| Formula | Space group | Method | Rigidity modulus [GPa] | Elastic modulus [GPa] | Poisson ratio | Crystallographic density D<sub>x</sub> [g/cm³] | K [GPa] | Universal anisotropy |
|---|---|---|---|---|---|---|---|---|
| GaNi<sub>2</sub>Mg<sub>3</sub> | Fd-3m, #227 | DFT-r2SCAN | 55.9 | 138 | 0.24 | 4.65 | 87.0 | 0.16 |
| TbRbSe<sub>2</sub> | R-3m, #166 | r2SCAN+rVV10 | 26.0 | 64.7 | 0.24 | 5.52 | 41.8 | 0.71 |
| FeSr<sub>2</sub>H<sub>6</sub> | Fm-3m, #225 | DFT-r2SCAN | 37.5 | 91.6 | 0.22 | 3.88 | 54.9 | 0.16 |
| FePd6 | C2/m | DFT-r2SCAN | 61.2 | 165 | 0.35 | 11.3 | 185 | 1.3 |
| Pt<sub>3</sub>La<sub>7</sub> | P6<sub>3</sub>mc, #186 | DFT-r2SCAN | 14.1 | 38.4 | 0.37 | 8.43 | 47.7 | 0.20 |
| V3MoS6 | P6322 | DFT-r2SCAN | 80.0 | 186 | 0.16 | 4.52 | 91.6 | 0.04 |
| ZnAgSb | Aem2, #39 | DFT-r2SCAN | 20.7 | 55.6 | 0.34 | 7.05 | 55.5 | 4.5 |
| perovskite RhEuO<sub>3</sub> | - | DFT-r2SCAN | 70.3 | 188 | 0.34 | 8.48 | 194 | 0.71 |
| Au<sub>3</sub>Co<sub>2</sub>Ti<sub>3</sub> | P-62m, #189 | DFT-r2SCAN | 73.3 | 190 | 0.30 | 11.8 | 155 | 0.14 |
| Zn<sub>4</sub>Cu<sub>5</sub>Te<sub>3</sub>O<sub>18</sub> | C2/c, #15 | DFT-r2SCAN | 40.1 | 109 | 0.36 | 6.17 | 132 | 2.4 |
| PtNbTa<sub>2</sub> | P4<sub>2</sub>/mmc, #131 | DFT-r2SCAN | 102 | 267 | 0.31 | 15.7 | 232 | 0.70 |
| Cu<sub>3</sub>NaF<sub>7</sub> | C2/c, #15 | DFT-r2SCAN | 29.8 | 78.4 | 0.32 | 4.41 | 66.0 | 0.89 |